Simulation summary

compound  space group  case  theory  result
YRu2Ge2  I4/mmm  on the lattice of CaRu2Ge2  DFT (LDA)  density of states within about 0.2 eV of the Fermi energy 0.565 states/eV per atom
MnCdSe2  R-3m  with the lattice vectors of MnHgSe2  optPBE-vdW  density of states within about 0.2 eV of the Fermi energy 0.455 states/eV per atom; avg. Fermi velocity v_F 2.880 10⁵ m/s; electron spin polarization in an energy window around E_F -30.65 %; largest local magnetic moment (spin contribution) 2.966 Bohr magnetons
Y2RhSi2  P4/mbm  -  AM05  density of states within about 0.2 eV of the Fermi energy 0.503 states/eV per atom
Sc3RuAg2  P4/mmm  +2% [001] uniaxial strain, lateral dimensions fixed  HSEsol  density of states within about 0.2 eV of the Fermi energy 0.513 states/eV per atom; strain-induced change in total energy 3.134 meV atom⁻¹; σ (uniaxial, tension positive) 2.844 GPa
NbTaMo4  Cmm2  -  WC  density of states within about 0.2 eV of the Fermi energy 0.555 states/eV per atom
hexagonal close-packed Mg  -  -  DFT-HSE06  density of states within about 0.2 eV of the Fermi energy 0.386 states/eV per atom; avg. Fermi velocity v_F 10.06 10⁵ m/s
Rh2CuPb  Fm-3m  -  DFT (LDA)  density of states within about 0.2 eV of the Fermi energy 0.407 states/eV per atom; avg. Fermi velocity v_F 5.048 10⁵ m/s
NbPd2  Immm  -  DFT (LDA)  density of states within about 0.2 eV of the Fermi energy 0.627 states/eV per atom; avg. Fermi velocity v_F 5.397 10⁵ m/s